| compound | space group | system | functional | remark | result |
|---|---|---|---|---|---|
| bare monoclinic HfO2(-111) | - | recoil ejection of O from the surface, kick along the outward normal to the O atom, which has 4 O-Hf bonds to the surface and lies 1.94 Å below the highest atom, 1.31 nm² cell at 0 K | r2SCAN molecular dynamics | not checked against measurements; from the kinematics of one elastic head-on hit from behind, so not a sputtering threshold | incident He ion energy E_i at which T_max reaches the recoil threshold 20.6 eV; incident Ne ion energy E_i at which T_max reaches the recoil threshold 13.3 eV; incident Ar ion energy E_i at which T_max reaches the recoil threshold 16.1 eV; incident Kr ion energy E_i at which T_max reaches the recoil threshold 24.5 eV; incident Xe ion energy E_i at which T_max reaches the recoil threshold 34.0 eV; minimum electron kinetic energy needed to reach the recoil threshold 88.4 keV |
| clean AlN(10-10) surface | - | ordered monolayer of the amine C8H19N (R-NH2 → RNH2*, R = octyl) | BEEF-vdW on rev-vdW-DF2 geometries | this kind of calculation missed its lab check; at one density or more, protons moved, so the layer isn't quite the equation's product | most stable coverage by energy per molecule (among 2.59, 3.24 and 4.32) 2.59 molecules/nm² |
| O vacancy near the interface of amorphous Al2O3 on the (001) surface of bixbyite In2O3 | - | 3.1 Å into the amorphous Al2O3 from interface 2, at a site bonded to 3 Al, Fermi level at the VBM of bixbyite In2O3, against O2 molecules | hybrid DFT (HSE06) | one site in one model; not checked against measurements | E_form(q = +1) 2.85 eV; E_form(q = 0) 6.17 eV |
| AlMo3 | Pm-3n, no. 223 | He bound to the Al vacancy | DFT (r2SCAN) | not checked against measurements | base-10 logarithm of the number of vacancies per host atom needed to bind half of the helium atoms at 100 °C -37.0; base-10 logarithm of the number of vacancies per host atom needed to bind half of the helium atoms at 400 °C -20.6; base-10 logarithm of the number of vacancies per host atom needed to bind half of the helium atoms at 800 °C -13.0 |
| monoclinic ZrO2 | P21/c | Al on Zr's site next to F on O's site, charge +1, spin 1/2, on the O site with 3 Zr at a mean 2.09 Å, about C1 symmetry, nucleus: F with 2 Zr at 2.22 to 2.23 Å and 1 Al at 2.38 Å, part of the defect, 2.64 Å from the atom with the most spin | r2SCAN on HSE06 geometries | a lower, rearranged state exists | net spin within the atom's Voronoi cell 0.002 electrons |
| (001)-oriented anatase TiO2 after surface hydroxylation (4.7 × 10¹⁴ terminal OH groups/cm²) | - | F atom (bonded to B; one of 3 alike) of intact adsorbed BF3, coverage 0.78 × 10¹⁴ cm⁻² | r2SCAN ΔSCF on r2SCAN+rVV10 geometries | its lab check passed, but had no case like this; the real surface's full reconstruction is left out | BE(F 1s) relative to E_vac of the surface prior to adsorption (single-line experimental calibration) 691.09 eV |
| CH3CH(CH3)OH* → CH3CH(CH2)OH* + H* on Ru(0001) precovered with 0.6 cymene nm⁻² | - | 1.59 nm² cell, cymene: p-cymene | r2SCAN+rVV10//rev-vdW-DF2 | the same calculation in rev-vdW-DF2 missed its lab check on clean surfaces' barriers | barrier height from the adsorbed reactant to the transition state 0.67 eV |
| Ca-Ti co-doped wurtzite Al0.67Sc0.33N with 4.17% Ca and 4.17% Ti on the cation sites | - | no applied stress, one quasirandom Al28Sc16Ti2Ca2N48 supercell, lowest-energy route found for polarity inversion of 48 f.u., path unconstrained | HSE06 on r2SCAN+rVV10 geometries | not checked against measurements; its saddle is one of uniform reversal | polarization switching barrier 54.3 meV per formula unit |